KLi2Sb (R3m) by BLYP → incompressibility 16 GPa
NaInS2 (P-3m1) by PBEsol → incompressibility 51 GPa
GdGeO (C2/m) by r2SCAN → incompressibility 103 GPa
TaMoRh6 (P-6m2) by PBEsol → incompressibility 300 GPa
MgAg2SiS4 (P-42m) by PBEsol → incompressibility 68 GPa
TiCu3 (Pm-3m) by optB88-vdW → incompressibility 125 GPa
Ga2Al2B2Sb3P3 (C2) by PBEsol → incompressibility 81 GPa
MgFeO2 (I41/amd) by MACE-MPA-0 (machine-learned potential) (remark: doubtful: it relaxed to a cell whose proportions differ from the given one's by over 8%) → incompressibility 138 GPa
CaAlLaAg (P4mm) by PET-OMat-S (machine-learned potential) → incompressibility 41 GPa
SnZr3STe7 (P3m1) by rVV10 → incompressibility 29 GPa
HfSnS2Se2 (Pm) by rVV10 → incompressibility 31 GPa
B2 CsH by AFQMC → incompressibility 15 GPa [expt.: bulk modulus = 14.2 GPa (8-coordinate, high-pressure phase)]